Calculated properties

HSE06 hybrid DFT predicts that the InTlF3(110) surface [C2/m, No. 12] (thickness t = 4.2 Å) has a calculated band gap Eg of 4.28 eV.
DFT (PBEsol) gives TcRb2CsO4 [I-42m, No. 121] a volume of 21.3 Å³ per atom.